Computed values

Ni5Co2Sn (space group I4/mmm), at 10 GPa
functional: HSE03
magnetic moment: 0.9 μB per atom

niobium pentafluoride (space group P4/n), at 4.5 GPa
functional: HSE06+D3
calculated smallest direct gap: 7.092 eV

ordered Ge$_{0.2}$Sn$_{0.8}$S$_{1.4}$Se$_{0.6}$ (space group P3m1)
functional: PBE0
calculated smallest direct gap: 1.952 eV

Hf2WS5Te (space group P3m1)
functional: r2SCAN+rVV10
density: 6.977 g/cm³
mean distance to the nearest neighbour: 2.535 Å
lattice constant a: 3.549 Å
lattice constant c: 18.08 Å
mean distance from the W site to its 6 nearest neighbours: 2.470 Å

HfNb$_{6}$P$_{4}$ (space group P$\bar{6}$m2)
functional: vdW-DF3-opt1
density of states within about 0.4 eV of the Fermi level: 0.727 states/eV per atom

AsGa$_{5}$InSb$_{5}$ (space group P3m1)
functional: PBEsol0
calculated band gap: 1.1 eV

S$_{3}$Sc$_{3}$Se$_{3}$Y (space group R3)
functional: MS0
electron effective mass: 1.18 electron masses

Al$_{2}$Cu$_{3}$Hf$_{2}$Rh (space group P3m1)
functional: HSE06
density of states within about 0.2 eV of the Fermi level: 0.407 states/eV per atom

cobalt phosphosulfide (space group Pca2$_{1}$)
functional: PBE0
calculated band gap: 2.8 eV
observed: CoPS (pyrite-type derivative, tetragonal): band gap = 0.4 eV (298 K)

Hf$_{3}$MnPd$_{12}$ (space group P4/mmm), sheared by +1.5% between the [001] and [110] axes
functional: PBEsol+DMFT
calculated band gap: 0.0 eV

Pt2Al (space group P63/mmc)
functional: HLE17
density of states within about 0.2 eV of the Fermi level: 0.225 states/eV per atom

MnCo4In3 (space group R-3m), +0.5% biaxial strain in the (0001) plane
functional: r²SCAN
density of states within about 0.2 eV of the Fermi level: 0.891 states/eV per atom
spin polarisation near the Fermi level: -50.03 %
largest spin moment on one atom: 3.667 μB

LiNbO3-type zinc metagermanate (space group R3c), at 4.5 GPa
functional: TASK
electron effective mass: 0.29 electron masses

AsAuSr (space group P$\bar{6}$m2), (0001) biaxial strain, ε = +2.4%
functional: PET-OMAD-S (machine-learned potential)
volume: 25 Å³ per atom

Cl$_{6}$KNa$_{2}$Y (space group R3), (0001) biaxial strain, ε = -1.5%
functional: MACE-MPA-0 (machine-learned potential)
energy relative to the unstrained cell: 1.222 meV/atom
mean in-plane stress, positive in tension: -0.440 GPa

Co$_{4}$Ga$_{3}$Pb (space group P4/mmm)
functional: PET-OMat-S (machine-learned potential)
volume: 14 Å³ per atom

CrIrTiZn (space group F$\bar{4}$3m)
functional: PBEsol+SOC
density of states within about 0.2 eV of the Fermi level: 0.273 states/eV per atom
largest spin moment on one atom: 2.799 μB
largest orbital moment on one atom, in size: 0.044 μB

Ag$_{2}$GeS$_{4}$Sr (space group Pmn2$_{1}$), (100) biaxial strain, ε = +3%
functional: PET-OMat-S+D3(BJ) (machine-learned potential)
remark: doubtful: it relaxed to a cell whose proportions differ from the given one's by over 8%
volume: 24 Å³ per atom

AgMgSe$_{4}$Zn$_{2}$ (space group P1)
functional: r2SCAN+SOC
remark: doubtful: it includes the strain energy of another functional's geometry
formation energy: -0.7 eV per atom

Fe$_{3}$Ir$_{2}$Ni$_{6}$Pd (space group Pmm2)
functional: N12
density of states within about 0.4 eV of the Fermi level: 1.137 states/eV per atom
spin polarisation near the Fermi level: -31.19 %
largest spin moment on one atom: 2.829 μB

GdLiMg$_{2}$ (space group I4/mmm)
functional: HSE06
volume: 25 Å³ per atom

FeNiPd$_{2}$ (space group I4/mmm)
functional: PET-OMat-S (machine-learned potential)
remark: without LO-TO splitting
highest zone-center phonon: 224 cm⁻¹

Ag$_{3}$AuSb$_{4}$Te$_{4}$ (space group P$\bar{1}$), ordered, space group P$\bar{1}$, 33% unlike pairs
functional: HSE06
remark: doubtful: it includes the strain energy of another functional's geometry
formation energy: 0.0 eV per atom

AlCuIn$_{2}$O$_{5}$ (space group P3m1)
functional: r2SCAN+rVV10
calculated band gap: 0.0 eV